First-principles data

Co2SnGe2 in P-3m1 / r2SCAN meta-GGA / lowest ω_opt(Γ) (< 0 if imaginary) 42.57 cm-1
MgScSn2 in P4/mmm / HSE06 hybrid DFT / mean atomic volume 22.7 Å³ per atom